First-principles data

According to ωB97X-D3(BJ), gaseous Cr(C2H4)(CO)5⁺ (doublet, cation of: pentacarbonyl(ethylene)chromium) has a min. Hirshfeld spin pop., single carbonyl ligand of -0.03 and a Hirshfeld spin pop. per CO ligand (max) of 0.05.